Simulation summary

r2SCAN+rVV10 run on Ag2BeSnSe4 (I-42m) finished: valence-band separation Ev1 − Ev2 = 0.00 eV